{"compound": "OH-terminated amorphous InGaZnO4 (6.9 OH nm⁻²)", "system": "surface Ga atom (bonded to 4 O, and to N of the adsorbate; 1.0 Å below the adsorbate-free surface's top heavy atom) beside intact adsorbed SiH3(NMe2), coverage 0.86 × 10¹⁴ cm⁻²", "method": "HSE06 ΔSCF on r2SCAN+rVV10 geometries", "remark": "its lab check passed, but had no case like this; one small patch, and a learned potential made the glass; the surface is metastable, as it has a lower form; partly dissociated, with a bond stretched by over 18%; its calibration, in a metal, may not carry over", "gallium 2p3/2 ionisation energy referred to the adsorbate-free surface's vacuum level after calibration against a single measured line [eV]": 1122.03}